Calculated properties

Y2SnTe4 (P1) (P1 atomic arrangement) was studied in PET-OMAD-S (machine-learned potential), where its shear modulus (Hill average) equals 16.34 GPa, its Young's modulus (Hill average) equals 41.79 GPa, its highest zone-centre vibration of the computed cell equals 185.3 cm⁻¹, its energy relative to the C2/m order equals -3.677 meV/atom, its Poisson's ratio (Hill average) equals 0.279 and its longitudinal speed of sound in a polycrystal equals 3.062 km/s.